First-principles data

1. OH-terminated amorphous HfO2 (6.7 OH nm⁻²), reaction [C5H7O2]* + HfCp2Cl2 → Cl* + [C5H7O2]Hf(C5H5)2Cl* (HfCp2Cl2 = dichlorobis(cyclopentadienyl)hafnium) at a full inhibitor layer of acetylacetone (enol) (bound by Hacac + OH* → C5H7O2* + H2O; 3.3 per nm²), 1.19 nm² cell: ωB97M-V//r²SCAN+rVV10 (remark: not checked against measurements; from a constrained structure, not a true saddle; one patch of a glass that a learned potential made) transition-state energy referenced to the reactants at infinite separation 1.28 eV, energy barrier with respect to the adsorbed state 2.09 eV
2. OH-terminated amorphous Al2O3 (7.2 OH nm⁻²), reaction O-H* + AlMe2(OiPr) → O-AlMe2* + iPrOH (AlMe2(OiPr) = isopropoxodimethylaluminium) at a full inhibitor layer of acetylacetone (enol) (bound by Hacac + OH* → C5H7O2* + H2O; 3.6 per nm²), less one molecule per cell,, 1.11 nm² cell: ωB97M-V//r²SCAN+rVV10 (remark: not checked against measurements; from a constrained structure, not a true saddle; one patch of a glass that a learned potential made; the slab has a lower form) transition-state energy referenced to the reactants at infinite separation -1.04 eV, energy barrier with respect to the adsorbed state 0.54 eV, TS energy on the inhibited surface relative to that on the uninhibited surface, each at its best site 1.29 eV
3. bare copper(111), reaction [C5HF6O2]* + HfCp(NMe2)3 → NMe2* + [C5HF6O2]Hf(C5H5)(NMe2)2* (HfCp(NMe2)3 = (cyclopentadienyl)tris(dimethylamido)hafnium) at a full inhibitor layer of hexafluoroacetylacetone (enol) (bound by Hhfac → C5HO2F6* + ½ H2; 2.7 per nm²), 1.48 nm² cell: optB88-vdW//r²SCAN+rVV10 (remark: not checked against measurements; from a constrained structure, not a true saddle) transition-state energy referenced to the reactants at infinite separation 1.20 eV, energy barrier with respect to the adsorbed state 2.05 eV
4. bare tungsten(110), reaction HfCp(OMe)3 → C8H13HfO3* + H* (by C-H scission; HfCp(OMe)3 = (cyclopentadienyl)trimethoxohafnium) at a full inhibitor layer of (dimethylamino)trimethylsilane (bound by SiMe3(NMe2) → SiC5H14N* + ½ H2; 2.0 per nm²), 1.48 nm² cell: rev-vdW-DF2//r²SCAN+rVV10 (remark: not checked against measurements; the inhibitors move aside, over an unknown barrier) transition-state energy referenced to the reactants at infinite separation 0.54 eV, energy barrier with respect to the adsorbed state 1.14 eV, TS energy on the inhibited surface relative to that on the uninhibited surface, each at its best site 3.21 eV, energy of the adsorbed products relative to the separated reactants -0.73 eV
5. model ruthenium native oxide, disordered RuO2 on Ru(0001), OH density 3.8 per nm², reaction [C2H3O2]* + Hf(NMe2)4 → NMe2* + [C2H3O2]Hf(NMe2)3* (Hf(NMe2)4 = tetrakis(dimethylamido)hafnium) at a full inhibitor layer of acetic acid (bound by AcOH + OH* → C2H3O2* + H2O; 3.8 per nm²), 1.57 nm² cell: rev-vdW-DF2//r²SCAN+rVV10 (remark: not checked against measurements; from a constrained structure, not a true saddle; its electronic state is in doubt; one patch of a glass that a learned potential made; other bonds change too) transition-state energy referenced to the reactants at infinite separation -0.90 eV
6. amorphous Si3N4 surface with 4.3 NH2 nm⁻² and 4.3 NH nm⁻², reaction [C5H7O2]* + Mo(PhEt)2 → [C5H7O2]Mo(PhEt)* + PhEt (Mo(PhEt)2 = bis(ethylbenzene)molybdenum) at a full inhibitor layer of acetylacetone (enol) (bound by Hacac + NH2* → C5H7O2* + NH3; 3.4 per nm²), 1.16 nm² cell: r²SCAN+rVV10 (remark: not checked against measurements; from a constrained structure, not a true saddle; its edge-sharing tetrahedra may be unusually reactive; one patch of a glass that a learned potential made; the products lie above the transition state; the slab has a lower form) transition-state energy referenced to the reactants at infinite separation 0.99 eV
7. HfSiO4 in the amorphous state, reaction Si-O + H2 → Si-H + H-O of one molecule with one Si-O bond, lowest found in a search over such bonds: PBE0-D3(BJ) on r²SCAN+rVV10 geometries (remark: barely checked against measurements; a learned potential made the glass; probably about 0.2 eV too low, to judge by coupled cluster on molecules; the search is unsure in glasses with a metal; the attacked bond doesn't fully break) barrier height ΔE‡ relative to the infinitely separated molecule and glass 1.43 eV
8. bare platinum(111), reaction MoCl5 → MoCl4* + Cl* at a full inhibitor layer of (dimethylamino)trimethylsilane (bound by SiMe3(NMe2) → SiC5H14N* + ½ H2; 1.8 per nm²), less one molecule per cell,, 1.67 nm² cell: r²SCAN+rVV10 (remark: not checked against measurements; an unconfirmed saddle) transition-state energy referenced to the reactants at infinite separation -3.63 eV, energy barrier with respect to the adsorbed state 0.08 eV, TS energy on the inhibited surface relative to that on the uninhibited surface, each at its best site -0.53 eV
9. bare molybdenum(110), reaction MoO2Cl2 → MoO2Cl* + Cl* at a full inhibitor layer of C6H6 (bound by C6H6 → C6H5* + ½ H2; 2.6 per nm²), 1.54 nm² cell: rev-vdW-DF2//r²SCAN+rVV10 (remark: not checked against measurements; from a constrained structure, not a true saddle; the inhibitors move aside, over an unknown barrier; the top may be a constrained point on the way into the layer) transition-state energy referenced to the reactants at infinite separation -0.67 eV
10. amorphous SiO2 with 4.1 OH per nm², reaction O-H* + Hf(NMe2)4 → O-Hf(NMe2)3* + HNMe2 (Hf(NMe2)4 = tetrakis(dimethylamido)hafnium) at a full inhibitor layer of 1,3-diisopropylimidazol-2-ylidene (bound by IiPr + H* → C9H17N2*; 0.7 per nm²), 1.45 nm² cell: ωB97M-V//r²SCAN+rVV10 (remark: not checked against measurements; from a constrained structure, not a true saddle; one patch of a glass that a learned potential made; the slab has a lower form) transition-state energy referenced to the reactants at infinite separation -1.08 eV, energy barrier with respect to the adsorbed state 0.47 eV
11. bare ruthenium(0001), reaction MoO2Cl2 → MoOCl2* + O* at a full inhibitor layer of ethanol (bound by EtOH → C2H5O* + ½ H2; 5.7 per nm²), less one molecule per cell,, 1.57 nm² cell: rev-vdW-DF2//r²SCAN+rVV10 (remark: not checked against measurements; its electronic state is in doubt; the inhibitors move aside, over an unknown barrier; the top may be a constrained point on the way into the layer) transition-state energy referenced to the reactants at infinite separation -0.58 eV, TS energy on the inhibited surface relative to that on the uninhibited surface, each at its best site 1.94 eV
12. a-WO3 surface (4.1 OH nm⁻²) representing the native oxide of tungsten, reaction O-H* + Ru(tmm)(CO)3 → O-Ru(CO)3(tmm·H)* (Ru(tmm)(CO)3 = tricarbonyl(trimethylenemethane)ruthenium) at a full inhibitor layer of trimethoxy(propyl)silane (bound by Si(nPr)(OMe)3 + H* → SiC5H13O2* + CH4O; 2.0 per nm²), less one molecule per cell,, 1.46 nm² cell: rev-vdW-DF2//r²SCAN+rVV10 (remark: not checked against measurements; an unconfirmed saddle; one patch of a glass that a learned potential made) transition-state energy referenced to the reactants at infinite separation 0.22 eV, energy barrier with respect to the adsorbed state 0.97 eV, TS energy on the inhibited surface relative to that on the uninhibited surface, each at its best site -0.13 eV
13. hydroxylated m-ZrO2(-111) with 4.5 bridging OH/nm², reaction O-H* + Hf(NMe2)4 → O-Hf(NMe2)3* + HNMe2 (Hf(NMe2)4 = tetrakis(dimethylamido)hafnium) at a full inhibitor layer of aniline (bound by aniline + OH* → C6H6N* + H2O; 2.3 per nm²), less one molecule per cell,, 1.33 nm² cell: optB88-vdW//r²SCAN+rVV10 (remark: not checked against measurements; other bonds change too) transition-state energy referenced to the reactants at infinite separation -2.04 eV, TS energy on the inhibited surface relative to that on the uninhibited surface, each at its best site 0.18 eV, energy of the adsorbed products relative to the separated reactants -2.09 eV, reaction energy between isolated reactants and isolated products -2.27 eV
14. bare TiN(100), reaction [C4H9O3P]H* + MoOCl4 → [C4H9O3P]MoOCl3* + HCl at a full inhibitor layer of butylphosphonic acid (bound by BuPO3H2 → PC4H10O3* + ½ H2; 5.6 per nm²), 1.78 nm² cell: rev-vdW-DF2//r²SCAN+rVV10 (remark: not checked against measurements; from a constrained structure, not a true saddle; its electronic state is in doubt) transition-state energy referenced to the reactants at infinite separation 5.29 eV
15. AlN(0001), with NH2 on three in four of the top Al atoms and NH3 on the rest, carrying the product of N-H* + Mo(NtBu)2(NMe2)2 → N-Mo(NtBu)2(NMe2)* + HNMe2, reaction Mo(NtBu)2(NMe2)* + H2 → MoH(NtBu)2* + HNMe2, 1.00 nm² cell: ωB97M-V//r²SCAN+rVV10 (remark: not checked against measurements; the polar slab has an unscreened field; the precursor's own reaction is doubtful; the reference surface relaxed to a lower form) transition-state energy referenced to the reactants at infinite separation 1.77 eV, energy of the adsorbed products relative to the separated reactants 0.09 eV, reaction energy between isolated reactants and isolated products 0.62 eV, byproduct desorption energy, E_des 0.53 eV
16. a-SiO_x with x = 1.5 (simulation cell: Si44O66), reaction Si-O + H2O → Si-OH + H-O of one molecule with one Si-O bond, at one 1.64 Å bond picked as typical, with the attacked Si bonded to 4 O, and the leaving O to 2 Si at an angle of 124° to the bond: r²SCAN on r²SCAN+rVV10 geometries (remark: barely checked against measurements; the glass is a bond-switching model; probably about 0.2 eV too low, to judge by coupled cluster on molecules; the highest of 2 saddles; a higher saddle may lie on the way) barrier height ΔE‡ relative to the infinitely separated molecule and glass 1.65 eV, activation energy relative to the molecule's lowest-energy state next to the bond 2.11 eV
17. clean C54-TiSi2(001) surface, reaction Hf(NMe2)4 → Hf(NMe2)3* + NMe2* (Hf(NMe2)4 = tetrakis(dimethylamido)hafnium) at a full inhibitor layer of aniline (bound by aniline → C6H6N* + H*; 4.5 per nm²), less one molecule per cell,, 1.57 nm² cell: optB88-vdW//r²SCAN+rVV10 (remark: not checked against measurements; other bonds change too; the slab has a lower form) transition-state energy referenced to the reactants at infinite separation 0.59 eV, energy barrier with respect to the adsorbed state 1.79 eV, TS energy on the inhibited surface relative to that on the uninhibited surface, each at its best site 3.29 eV, energy of the adsorbed products relative to the separated reactants -0.24 eV
18. silicon-rich hydrogenated amorphous silicon nitride (SiN:H) with 13% H (modelled as Si52N56H16), reaction Si-Si + H2O → Si-OH + H-Si of one molecule with one Si-Si bond, at one 2.34 Å bond picked as typical, with the attacked Si bonded to 3 N and 1 Si, and the leaving Si to 2 N and 2 Si at angles of 98°, 118° and 121° to the bond: PBE0-D3(BJ) on r²SCAN+rVV10 geometries (remark: barely checked against measurements; the glass is a bond-switching model; probably about 0.2 eV too low, to judge by coupled cluster on molecules; leaves out any barrier to the bond's final parting) barrier height ΔE‡ relative to the infinitely separated molecule and glass 1.70 eV, activation energy relative to the molecule's lowest-energy state next to the bond 1.08 eV
19. a-SiO_x with x = 1.75 (simulation cell: Si40O70), reaction Si-O + HF → Si-F + H-O of one molecule with one Si-O bond, at one 1.63 Å bond picked for a low product, with the attacked Si bonded to 4 O, and the leaving O to 2 Si at an angle of 139° to the bond: rev-vdW-DF2 on r²SCAN+rVV10 geometries (remark: barely checked against measurements; the glass is a bond-switching model; probably about 0.2 eV too low, to judge by coupled cluster on molecules) barrier height ΔE‡ relative to the infinitely separated molecule and glass 0.81 eV, activation energy relative to the molecule's lowest-energy state next to the bond 1.21 eV
20. bare cobalt(0001), reaction Ru(tmm)(CO)3 → Ru(tmm)(CO)2* + CO* (Ru(tmm)(CO)3 = tricarbonyl(trimethylenemethane)ruthenium) at a full inhibitor layer of acetylacetone (enol) (bound by Hacac → C5H7O2* + ½ H2; 2.7 per nm²), less one molecule per cell,, 1.47 nm² cell: optB88-vdW//r²SCAN+rVV10 (remark: not checked against measurements; a higher saddle may lie on the way; from a constrained structure, not a true saddle) transition-state energy referenced to the reactants at infinite separation -1.49 eV, energy barrier with respect to the adsorbed state 0.82 eV, TS energy on the inhibited surface relative to that on the uninhibited surface, each at its best site 0.74 eV
21. amorphous hydrogenated silicon carbonitride (a-SiCN:H) containing 21 at.% hydrogen (Si46N32C26H28 model), reaction Si-C + H2O → Si-OH + H-C of one molecule with one Si-C bond, mean over 3 typical bonds: PBE0-D3(BJ) on r²SCAN+rVV10 geometries (remark: barely checked against measurements; the glass is a bond-switching model; this glass's gap and easiest reactions may be those of defects; probably about 0.2 eV too low, to judge by coupled cluster on molecules; many such bonds gave no path) barrier height ΔE‡ relative to the infinitely separated molecule and glass 1.57 eV
22. Al2SiO5 in the amorphous state, reaction Si-O + H2O → Si-OH + H-O of one molecule with one Si-O bond, mean over 3 typical bonds: PBE0-D3(BJ) on r²SCAN+rVV10 geometries (remark: barely checked against measurements; a learned potential made the glass; probably about 0.2 eV too low, to judge by coupled cluster on molecules; the search is unsure in glasses with a metal; at some sites the attacked bond doesn't fully break; at some sites a higher saddle may lie on the way) barrier height ΔE‡ relative to the infinitely separated molecule and glass 1.43 eV